We ran r2SCAN+U on FeK2O6Pt2 (C2/m) and found that its nearest neighbours (Pt–O) is 2.04 Å, its nearest neighbours (Fe–O) is 2.13 Å and its nearest neighbours (K–O) is 2.69 Å. When Al4V5 (I4/mmm) is calculated with r2SCAN, the nearest neighbours (V–V) is 2.57 Å and the nearest neighbours (V–Al) is 2.61 Å. We ran r2SCAN on NiPt8 (I4/mmm) and found that its nearest neighbours (Ni–Pt) is 2.63 Å and its nearest neighbours (Pt–Pt) is 2.71 Å. We ran r2SCAN+rVV10 on C30H18O6 (P-1) and found that its nearest neighbours (C–H) is 1.08 Å, its nearest neighbours (C–C) is 1.36 Å and its nearest neighbours (C–O) is 1.36 Å.